DFT results

Within r2SCAN, of the electrons alone, at long wavelengths, Rb2Cd(CO3)2 in #166 is found to have a Δn of 0.183 and an index of refraction of 1.645.